Compound & Case & Method & Remark & Result \\
\hline
gaseous YCp & name: (cyclopentadienyl)yttrium & ωB97M-V//ωB97X-D3(BJ) & - & Y 4d character of the added electron's orbital in the geometry-optimised anion 68 %; C 2p character of the added electron's orbital in the geometry-optimised anion 14 %; added-electron orbital character not attributable to occupied free-atom shells (geometry-optimized anion) 18 %; root-mean-square (RMS) radius of the orbital occupied by the extra electron in the geometry-optimized anion 1.9 angstrom \\
gaseous YF & name: yttrium monofluoride & ωB97M-V//ωB97X-D3(BJ) & more diffuse functions might bind the anion more & Y 4d character of the added electron's orbital in the geometry-optimised anion 84 %; added-electron orbital character not attributable to occupied free-atom shells (geometry-optimized anion) 16 %; root-mean-square (RMS) radius of the orbital occupied by the extra electron in the geometry-optimized anion 1.9 angstrom \\
gaseous YCl & name: yttrium monochloride & ωB97M-V//ωB97X-D3(BJ) & - & Y 4d character of the added electron's orbital in the geometry-optimised anion 80 %; added-electron orbital character not attributable to occupied free-atom shells (geometry-optimized anion) 20 %; root-mean-square (RMS) radius of the orbital occupied by the extra electron in the geometry-optimized anion 1.7 angstrom \\